First-principles data

Crystal & Symmetry & Case & Method & Electron effective mass [m₀] \\
\hline
AlBNP & C2/m & on the lattice of GaBNP & DFT-r2SCAN & 0.47 \\